Simulation summary

- TiAu₄Zn₃ intermetallic (Cmmm, No. 65): PBEsol+DMFT calculated energy band gap 0.00 eV
- Mg1 O6 Si2 Zn1 (C2/c, No. 15), (0 0 1)-oriented surface, 9.9 Å thin film: HSE CBM depth below vacuum 3.36 eV
- YCu₂Al₃ intermetallic (P6/mmm, No. 191), hafnium on the yttrium site, substituted fraction x = 1/6: SG4 (remark: doubtful: it includes the strain energy of another functional's geometry) substitution energy E_sub 1.37 eV
- As2 Pt1 Si3 (P1, No. 1), germanium on the silicon site (site 1 of 6), substituted fraction x = 1/18: r2SCAN+SOC (remark: doubtful: it includes the strain energy of another functional's geometry) substitution energy E_sub 0.24 eV
- MnPtRhPd₆ intermetallic (Cm, No. 8): GGA-PBEsol (remark: not the ground state) mean atomic volume 14.3 A^3/atom
- Pd₄Ga₃Ge (palladium gallium germanide) (R3, No. 146), neutral boron interstitial, 32-atom simulation cell, with respect to the elemental phases: r2SCAN+SOC (remark: doubtful: it includes the strain energy of another functional's geometry) formation enthalpy 2.90 eV
- Ag2 Se1 Sr1 Te1 (P3m1, No. 156), (112̄0)-oriented surface, 9.0 Å thin film: MS0 E_vac − E_VBM 4.41 eV
- HfTiCrSi₂ (hafnium titanium chromium silicide) (Cmmm, No. 65): GGA-PBEsol bulk elastic modulus 175 GPa
- As2 Nb3 P1 (Imm2, No. 44), neutral niobium vacancy defect (site 2 of 4), supercell of 36 atoms: HSE12 DOS near E_F (about ±0.4 eV) 0.285 states/eV per atom
- Ge1 Pt4 Si2 Sn1 Zr4 (Pm, No. 6): HSE hole effective mass (harmonic mean over directions) 0.411 m_e
- Ba₂TaAs₃ (barium tantalum arsenide) (Cmcm, No. 63), (1 0 0)-oriented surface, 6.4 Å thin film: HISS vacuum work function 2.20 eV
- Zr₃Nb₂N₅ (zirconium niobium nitride) (C2/m, No. 12), neutral hydrogen interstitial, 30-atom simulation cell, with respect to the elemental phases: HSE (remark: doubtful: it includes the strain energy of another functional's geometry) formation enthalpy 1.31 eV
- Nb₂SC MAX phase, neutral helium interstitial, 32-atom simulation cell, with respect to the elemental phases: PET-OMat-S (machine-learned potential) formation enthalpy 2.35 eV
- C5 Mo1 Si2 Ti2 (R3m, No. 160), neutral titanium on the silicon site (site 2 of 2), 40-atom simulation cell, with respect to the elemental phases: WC (remark: doubtful: it includes the strain energy of another functional's geometry) formation enthalpy 0.09 eV
- MoAlN₂ (molybdenum aluminum nitride) (P3m1, No. 156), (112̄0)-oriented surface, 9.0 Å thin film: GGA-PBEsol surface energy γ 1.33 J m⁻²
- γ-H₄NI: vdW-DF2 mean atomic volume 14.7 A^3/atom